Simulation summary

crystal, space group, system, functional, remark, result, measured
monoclinic CsTlTi₄V₆O₂₄, P2₁, -, r2SCAN+U, -, formation energy per atom -2.63 eV atom⁻¹, -
orthorhombic NiMoO₄, Cmcm, -, r2SCAN+U, -, formation energy per atom -1.73 eV atom⁻¹, NiMoO4 (C2/m): formation enthalpy = -251.3 kcal/mol (298 K)
cubic NaBi₃Se₄, Pm3̄m, -, r2SCAN+rVV10, -, lowest principal plasma energy 5.99 eV; intermediate principal plasma energy normalized to the largest 1; solar absorptance of a flat surface 27 %; luminous transmittance in daylight (10 nm film) 19 %; Q_LSP (−ε′/ε″) at 633 nm 0.00; reflectivity at 633 nm 42 %, -
rhombohedral Sb₂PTeI, R3m, -, rev-vdW-DF2, -, mean atomic volume 30.1 Å³ per atom, -
Bi12SiO20, I23, (310) surface, DFT (r2SCAN), -, γ_surf 0.56 J/m2, -
Ac4Cd5In3, P3m1, -, r2SCAN+rVV10, -, net magnetic moment μ 0.00 μ_B/atom, -
rhombohedral Li₂TiO₂, R3m, -, DFT (r2SCAN), -, formation energy per atom -2.13 eV atom⁻¹, -
monoclinic BaSe₂, C2/c, -, r2SCAN+rVV10, -, mean atomic volume 33.1 Å³ per atom, -
Cd9Ga4Te11, Pmm2, -, r2SCAN+rVV10, -, calculated density 5.68 g/cm³; energy relative to competing phases 26 meV/atom; cohesive energy of the solid 2.58 eV atom⁻¹, -
PbSn3As4, Cmmm, -, DFT (r2SCAN), -, calculated density 7.35 g/cm³; cohesive energy of the solid 3.06 eV atom⁻¹; density of states at the Fermi energy 0.31 per eV per atom, -
SrZn(CN2)2, Pnma, -, r2SCAN+rVV10, -, calculated density 3.38 g/cm³; energy relative to competing phases 47 meV/atom; cohesive energy of the solid 5.33 eV atom⁻¹, -
trigonal PbGeAsO₆, P312, -, r2SCAN+rVV10, -, shear modulus 75 GPa; Young's modulus (Y) 192 GPa, -
KAl11O17, P63/mmc, -, DFT (r2SCAN), -, net magnetic moment μ 0.00 μ_B/atom, -
orthorhombic CuBe₂BS₄, Pnma, -, DFT (r2SCAN), -, r2SCAN electronic dielectric constant 6.08, -
orthorhombic Y₂W₃O₁₂, Pbcn, (010) facet, DFT (r2SCAN), -, ionization energy 8.17 eV, -
tetragonal LuZn₃Hf₃F₂₁, P42₁2, -, PBE0, -, ε(0) 6.6, -
tetragonal Zn₂PtO₄, P4₁22, -, DFT (r2SCAN), -, net magnetic moment μ 0.00 μ_B/atom, -
hexagonal PbLa₄Si₃O₁₃, P6₃, temperature: 300, DFT (r2SCAN), -, "κ_L along the highest-κ direction at room temperature (r2SCAN, BTE) 1.29 W/(m·K); directionally averaged lattice thermal conductivity κ_l at room temperature for a monoisotopic composition (Peierls–Boltzmann equation, r2SCAN) 1.11 W/(m·K); 4-phonon to total scattering rate ratio for heat-carrying modes (phonon BTE, r2SCAN, 300 K) 15.6 %; Λ at κ_cum/κ_L = 0.5 (r2SCAN phonon BTE, 300 K) 13.5 nm; lattice contribution to the thermal conductivity along a at room temperature (Boltzmann transport, r2SCAN functional) 1.01 W/(m·K); lattice contribution to the thermal conductivity along b at room temperature (Boltzmann transport, r2SCAN meta-GGA) 1.01 W/(m·K)", -
trigonal BaMgNi₂O₆, P3̄1m, temperature: 300, "Boltzmann equation in PET-MAD, on a structure that the potential relaxed and DFT didn't", -, "off-diagonal share of the lattice thermal conductivity at room temperature in an MLIP-based BTE calculation 1.43 %; Γ_4ph/Γ_total of heat-carrying modes (300 K, BTE, ML potential) 5.9 %; MLIP-BTE mean free path Λ_50 at 50% thermal conductivity accumulation at room temperature 27.5 nm; κ_ph(300 K) along a from Boltzmann transport with a machine-learned force field 24.44 W/(m·K); MLIP-BTE κ_l ∥ b at room temperature 24.44 W/(m·K); phonon thermal conductivity along the c axis at room temperature from the BTE with an ML potential 5.52 W/(m·K)", -
pyrite-type CdSe₂, Pa3̄, "temperature: 600, bands: hse06, carriers: electrons, doping: 19", "AMSET without the carriers' screening of phonons (r2SCAN's bands fitted to HSE06's, with spin-orbit coupling)", -, "μ_e (AMSET, 600 K) 13 cm²/Vs; second-best-axis μ_n at 600 K computed with AMSET 13 cm²/Vs; ratio of POP to total scattering rate for electrons in the pristine crystal at T = 600 K 95 %; electron POP scattering rate at 600 K (undoped crystal) 191.7 per ps; electron drift mobility μ computed using AMSET at a carrier density of 10¹⁹ cm⁻³ and 600 K 12 cm²/Vs; electrical conductivity at an electron concentration of 10¹⁹ cm⁻³ and 600 K (AMSET) 20 S/cm", -
arsenopyrite-type FeAsSe, -, -, "r2SCAN+rVV10 with the gap of HSE06, with independent particles", -, "k (film, λ = 365 nm) 2.22; 365 nm refractive index (RI) of the film 4.90", -
monoclinic CaV₂O₆, C2/c, -, r2SCAN+U, -, formation energy per atom -2.67 eV atom⁻¹, "CaV2O6 (C2/m): formation enthalpy = -2329.3 kJ/mol (single crystal, 298 K)"
Mg3W2Mo3N10, P63/mmc, (0001) surface, DFT (r2SCAN), may be polar, γ_surf 2.26 J/m2, -
cristobalite-type BAsO₄, -, temperature: 300, hybrid DFT (HSE06), -, "lattice thermal conductivity along the c axis at room temperature (BTE, HSE06) 35.68 W/(m·K)", -
tetragonal Ba₂Sc₂O₅, P4/mmm, -, DD-RSH-CAM with spin-orbit coupling, -, theoretical excess of the smallest direct bandgap over the fundamental bandgap at the DD-RSH-CAM level 0.00 eV, -
tetragonal CuBO₂, I4̄2d, -, DFT (r2SCAN), -, mean atomic volume 8.0 Å³ per atom, -
monoclinic Na₂Sn₂S₃, Cm, -, DD-r2SCANH with spin-orbit coupling, -, energy by which the lowest direct gap exceeds the band gap with the DD-r2SCANH functional 0.05 eV, -
KTiAs, P4/nmm, (001) surface, r2SCAN+rVV10, -, γ_surf 0.15 J/m2, -
orthorhombic YRh₃Ga₂, Imma, -, DFT (r2SCAN), -, formation energy per atom -0.83 eV atom⁻¹, -
rhombohedral BaSn₂Sb₂, R3̄m, -, hybrid DFT (HSE06), -, theoretical direct band gap 0.09 eV, -
wolframite-type ScTaO₄, -, ISPIN = 1, r2SCAN+U, -, shear modulus 79.3 GPa; Young's modulus (Y) 209 GPa, -
rhombohedral AlRhO₃, R3c, -, hybrid DFT (HSE06), -, net magnetic moment μ 0.00 μ_B/atom, -